DFT results

1. interstitial hydrogen in amorphous InGaZnO₄ quenched at 270 K/ps, 168-atom sample no. 2: HSE06 (relaxed in HSE06) (remark: a learned potential made the glass; not checked against measurements; the RPA puts such levels lower in energy) conduction band minimum minus the (+1/-1) transition level from the lowest formation energy over sites in each charge state (only the hydride included for -1) -0.82 eV, (+1/-1) charge transition level below the conduction band minimum, between the most stable site of each charge state -0.45 eV